First-principles data

Q: What does HSE12 give for MnNb2S4Se2 (space group P3m1) (remark: not the ground state)?
A: The maximum atom-resolved spin moment is 3.918 μB.